Calculated properties

Compound; Symmetry; System; Theory; Remark; Result
Zn-Zr co-doped wurtzite GaN with 25% Zn and 25% Zr on the cation sites; -; no applied stress, one SQS realization with cell contents Ga₂₄Zn₁₂Zr₁₂N₄₈; r2SCAN+rVV10; this method missed its lab check; "electronic dielectric constant in the basal plane 6.39; high-frequency dielectric constant parallel to the c axis 6.52"
rhombohedral InGaZnO₄ (R3m) with Ge substituting for 25% of the Ga (3.1×10²¹ dopants per cm³); -; crystal with separate Ga and Zn layers, neutral dopants in a periodic supercell, undoped r2SCAN lattice parameters, without SOC; HSE06 on r2SCAN geometries; this method missed its lab check; "conductivity effective mass along c (pristine host, rigid-band model, same electron density) 1.05 mₑ; rigid-band optical mass m*_opt perpendicular to c of the undoped crystal at matched electron density 0.532 mₑ"
4H-CSi; P6₃mc; B–As defect pair (B_C–As_Si), 4H polytype, charge 0, on the C site with 4 Si at 1.89 Å and the Si site with 4 C at 1.89 to 1.90 Å, atom: B with 3 Si at 1.92 to 1.93 Å and 1 As at 1.93 Å, part of the defect; r2SCAN; -; ground-state q_Bader(B) -1.72 e
Al₂Cu; I4/mcm; free-standing [001] nanowire (d = 1.91 nm), 96 atoms/cell, cell formula Al₆₄Cu₃₂; RPBE on rescaled r2SCAN geometries; -; DOS at E_F 0.422 states/(eV atom)